DFT-PBEsol run on CdAgCr4Se8 (space group F-43m) finished: net magnetic moment μ = 0.79 μB/atom